[r²SCAN] Ni₃Si (trinickel silicide) [Pm3̄m, No. 221], vacancy-assisted molybdenum migration, on the Ni sublattice, in a pair with one Ni vacancy: Q_Bader(Mo), lowest-energy state = 0.59 e, local magnetic moment on Mo in the most stable configuration = 0 Bohr magnetons, relaxation volume Ω_rel of the lowest-energy state = 3.4 Å^3, d_min(Mo-Ni) in the lowest-energy configuration = 2.44 angstrom, d_min(Mo-Si) in the lowest-energy configuration = 2.48 angstrom
[r²SCAN] Mo atom dissolved interstitially in amorphous TiSi₂O₆, net charge +2, mean of the cells (remark: a learned potential made the glass): atoms-in-molecules charge of Mo in the pre-migration state = 1.88 e, total spin moment at the initial state (IS) of the hop = 2 Bohr magnetons, NN distance of Mo (initial state, IS, of the migration path) = 2.00 angstrom, E_strain(IS) of the amorphous host, migration = 4.44 eV
[r2SCAN on r2SCAN+rVV10 geometries] clean Mo(110) surface, surface Mo atom (bonded to H and 10 Mo; level with the adsorbate-free surface's top heavy atom; one of 2 alike) beside the adsorbed product of the step Ti(NMe2)3* → Ti(NMe2)2* + NMe2* (earlier: Ti(NMe2)4 dissociates at its bond to NMe2), adsorption density 0.89 nm⁻² (remark: the product may have lower forms): ground-state Bader charge of Mo = 0.00 e, q_Bader(Mo) with the core hole (hole charge included) = -0.43 e
[r²SCAN] Mo atom dissolved interstitially in amorphous Al₂SiO₅, net charge +2, mean of the cells (remark: a learned potential made the glass): Bader charge of Mo at the transition state of migration = 1.40 e, total magnetic moment at the transition state of migration = 4 Bohr magnetons, NN distance of Mo (migration transition state, TS) = 2.08 angstrom, elastic strain energy of the glass network at the migration transition state = 3.68 eV
[r²SCAN] Mo atom dissolved interstitially in amorphous Zn₂SiO₄, net charge 0, mean of the cells (remark: a learned potential made the glass; a saddle is unconfirmed): Bader charge of Mo at the transition state of migration = 1.43 e, total magnetic moment at the transition state of migration = 4 Bohr magnetons, NN distance of Mo (migration transition state, TS) = 2.04 angstrom, elastic strain energy of the glass network at the migration transition state = 7.78 eV
[r²SCAN] 2H-molybdenum(IV) sulfide [P6₃/mmc, No. 194], (F_S–P_S) defect complex, polytype 2H, measured unit-cell dimensions, charge q = 0: Bader charge on a single Mo atom at 1.7 Å from the defect centre = 1.21 e, q_Bader(S) averaged over 2 atoms 2.7 Å from the defect center = -0.64 e, Bader charge of one Mo atom 2.8 Å from the defect center (lower value of the 2 types at that distance) = 1.17 e, partial charge q from Bader analysis of one Mo atom 2.8 Å away from the defect center, the higher in signed value of 2 types there = 1.31 e, q_Bader(S) averaged over 2 atoms 3.4 Å from the defect center = -0.63 e, Bader charge of one Mo atom 3.6 Å from the defect center (lower value of the 2 types at that distance) = 1.18 e
[r²SCAN] extra Mo atom in ordinary-density amorphous SiO₂ built by bond switching, net charge +1, mean of the cells (remark: the glass is a bond-switching model): atoms-in-molecules charge of Mo in the pre-migration state = 0.90 e, total spin moment at the initial state (IS) of the hop = 5 Bohr magnetons, NN distance of Mo (initial state, IS, of the migration path) = 2.30 angstrom, E_strain(IS) of the amorphous host, migration = 0.49 eV
[r²SCAN] AlSc [Pm3̄m, No. 221], vacancy-assisted molybdenum migration, on the Al sublattice, in a pair with one Al vacancy: Q_Bader(Mo), lowest-energy state = -1.64 e, local magnetic moment on Mo in the most stable configuration = 0 Bohr magnetons, relaxation volume Ω_rel of the lowest-energy state = -3.1 Å^3, d_min(Mo-Sc) in the lowest-energy configuration = 2.88 angstrom, d_min(Mo-Al) in the lowest-energy configuration = 3.27 angstrom
[r²SCAN] Mo atom dissolved interstitially in amorphous Sc₂O₃, charge state q = +3, lowest-energy site per supercell, averaged over supercells (remark: a learned potential made the glass): Mo Bader charge = 1.91 e, net spin magnetization = 3 Bohr magnetons
[r²SCAN] Mo atom dissolved interstitially in amorphous SrTiO₃, charge state q = +6, lowest-energy site per supercell, averaged over supercells (remark: a learned potential made the glass): Mo Bader charge = 2.83 e, net spin magnetization = 0.0 Bohr magnetons
[r²SCAN] Mo atom dissolved interstitially in amorphous ZrSiO₄, net charge +2, mean of the cells (remark: a learned potential made the glass): Bader charge of Mo at the transition state of migration = 1.49 e, total magnetic moment at the transition state of migration = 3 Bohr magnetons, NN distance of Mo (migration transition state, TS) = 2.01 angstrom, elastic strain energy of the glass network at the migration transition state = 3.12 eV
[r2SCAN on r2SCAN+rVV10 geometries] fluorinated monoclinic HfO2(001), with 7.6 bridging F per nm², Mo atom (bonded to 6 F, and to O of the surface) of intact adsorbed MoF6, coverage 0.95 per nm² (remark: one of several forms of this termination; the surface is metastable, as it has a lower form; partly dissociated, with a bond stretched by over 18%; at best metastable, as a reacted form is lower; less sure, as electrons probably drifted into a level that the hole pulls down): q_Bader(Mo) with the core hole (hole charge included) = 2.79 e, ΔN_Bader of the adsorbate (core-hole state minus ground state, overestimates charge transfer) = 0.68